Computed values

At the r2SCAN+rVV10 level, SiHCl3 adsorbate on a clean TiSi2(001) substrate (C54 phase) (coverage 0.64 per nm², intact) (remark: the thin slab distorts; the surface is metastable, as it has a lower form; at best metastable, as a reacted form is lower in r2SCAN+rVV10) shows an E_def,surf of 0.07 eV, a ΔE_def of the adsorbate of 0.07 eV, an interaction term of the adsorption energy, with adsorbate and surface in their deformed geometries of -0.94 eV, a non-local van der Waals contribution to the adsorption energy of -0.36 eV, a change in zero-point energy upon adsorption of 0.00 eV and a largest harmonic wavenumber of the adsorbed species of 2301 cm-1.